Simulation summary

## Fe2Cr3O12 [P-1, triclinic]
HSE06 hybrid DFT results
calculated band gap: 3.12 eV

## Ti5Nb2O14 [Cmmm]
HSE06 hybrid DFT results
calculated band gap: 0.00 eV

## CsSb(SO4)2 [P2_12_12_1, orthorhombic]
HSE06 hybrid DFT results
calculated band gap: 5.67 eV

## La4ZnGaN [Cmcm]
r2SCAN meta-GGA results
calculated band gap: 0.00 eV

## MgFe(SeO4)2 [I-4m2, tetragonal]
HSE06 hybrid DFT results
calculated band gap: 2.51 eV

## Pd4AgGa [Cmmm, orthorhombic]
r2SCAN meta-GGA results
calculated band gap: 0.00 eV

## CsPb2O4 [R3m]
HSE06 hybrid DFT results
calculated band gap: 2.75 eV

## AcAlSeO6 [P312, trigonal]
HSE06 hybrid DFT results
calculated band gap: 4.57 eV

## RbKNa2Te2 [P4mm, tetragonal]
r2SCAN+rVV10 results
calculated band gap: 2.56 eV

## BaZnMnF6 [P312]
HSE06 hybrid DFT results
calculated band gap: 4.75 eV

## Pb4AtBr7 [P3m1, trigonal]
HSE06 hybrid DFT results
calculated band gap: 2.72 eV

## RbNa2ScBr6 [R3, rhombohedral]
HSE06 hybrid DFT results
calculated band gap: 4.79 eV

## La6TiGe2S14 [P3]
HSE06 hybrid DFT results
calculated band gap: 1.42 eV

## Ti3TaC2 [R-3m, rhombohedral]
r2SCAN meta-GGA results
calculated band gap: 0.00 eV

## LiSrP [P-6m2, hexagonal]
HSE06 hybrid DFT results
calculated band gap: 1.43 eV

## Ca5Sn3Br [C2/m, monoclinic]
r2SCAN meta-GGA results
calculated band gap: 0.12 eV